Calculated properties

- orthorhombic Y₂Lu₂S₃O₄ (space group Amm2): r2SCAN electron effective mass 0.37 electron masses
- monoclinic WSTe (space group Pm), ultrathin sheet, 1 layer: WC electron effective mass 0.37 electron masses
- monoclinic ZnCdHgS₃ (zinc cadmium mercury sulfide) (space group Cc): LDA electron effective mass 0.07 electron masses
- monoclinic gallium(II) sulfide (space group C2/m), ultrathin sheet, 1 layer: GLLB-SC electron effective mass 0.35 electron masses
- rhombohedral Mn₃PtS₈ (manganese platinum sulfide) (space group R-3m), ultrathin sheet, 1 layer: rVV10 (remark: doubtful: the gap is so narrow that the bands may be inverted) electron effective mass 0.31 electron masses
- monoclinic gallium(III) selenide (space group C2/m), ultrathin sheet, 2 layers: rVV10 electron effective mass 0.15 electron masses
- orthorhombic MgHgS₂ (magnesium mercury sulfide) (space group Pmc2₁): TASK electron effective mass 0.28 electron masses
- tetragonal Hf₂ZrSnO₈ (hafnium zirconium tin oxide) (space group P-42m): PBEsol (remark: doubtful: two programs disagree under PBEsol) electron effective mass 0.88 electron masses
- tetragonal Mg₅STe₄ (space group I-4m2): r2SCAN electron effective mass 0.27 electron masses
- Al4Se5S (space group Cm): HSE06+D3(BJ) electron effective mass 0.48 electron masses
- rhombohedral InSbGeTe₄ (space group R3m), ultrathin sheet, 1 layer: rev-vdW-DF2 electron effective mass 0.24 electron masses
- orthorhombic Li₂CdGeS₄ (space group Fmm2): PBEsol (remark: doubtful: it relaxed to a cell whose proportions differ from the given one's by over 8%) electron effective mass 0.25 electron masses
- rhombohedral Ga₂SeS (space group R3m): rev-vdW-DF2 electron effective mass 0.15 electron masses
- orthorhombic Ba₃TaN₃ (barium tantalum nitride) (space group Cmcm): HSE06 electron effective mass 0.48 electron masses
- rhombohedral HfTeH₂ (space group R3m): r2SCAN electron effective mass 0.29 electron masses
- orthorhombic Sr₃AsBi (space group Pmmn): r2SCAN-L electron effective mass 0.15 electron masses
- ZnGeSbP (space group I212121): HSE06 (remark: doubtful) electron effective mass 0.08 electron masses
- cubic Ca₆HfSe₂S₆ (space group Fm-3m): r2SCAN electron effective mass 0.57 electron masses
- monoclinic Cs₂HOCl (space group P2₁/m): revTPSS electron effective mass 0.42 electron masses
- monoclinic InGa₃TeSe₃ (space group Cm), ultrathin sheet, 1 layer: r2SCAN+D4 electron effective mass 0.17 electron masses
- tetragonal SrBiSe₂F (space group P4/nmm), ultrathin sheet, 1 layer: rVV10 electron effective mass 0.13 electron masses
- WMoSSe3 (space group Pm): r2SCAN+D3(BJ) (remark: doubtful) electron effective mass 0.65 electron masses
- wurtzite indium arsenide (space group P6₃mc): HSE06 electron effective mass 0.02 electron masses; vs lab value: InAs (phase not stated): electron mass 0.023 m_e (single crystal, 77 K, n-type, band-edge mass extrapolated to zero field, infrared cyclotron resonance)
- monoclinic Zn₂Sn₂PSb₃ (space group C2): r2SCAN (remark: doubtful) electron effective mass 0.03 electron masses
- monoclinic ScBi₃O₆ (scandium bismuth oxide) (space group P2₁/c): r2SCAN electron effective mass 0.54 electron masses
- monoclinic HfSn₂S₅Se (space group Cm): rev-vdW-DF2 electron effective mass 0.57 electron masses
- monoclinic Mg₂AgInS₄ (magnesium silver indium sulfide) (space group Cm): r2SCAN+D4 electron effective mass 0.23 electron masses
- ZrPt2S6 (space group C2/m): vdW-DF3-opt2 electron effective mass 0.89 electron masses
- monoclinic In₅GaTeSe₅ (space group Cm), ultrathin sheet, 2 layers: r2SCAN+D3(BJ) electron effective mass 0.17 electron masses
- orthorhombic Rb₃TaSe₂Po₂ (space group Fmm2): SCAN+rVV10 electron effective mass 0.93 electron masses
- Ca2AlGaO5 (space group P1): PBEsol electron effective mass 0.37 electron masses
- orthorhombic zinc metavanadate (space group Amm2): OFR2 electron effective mass 1.62 electron masses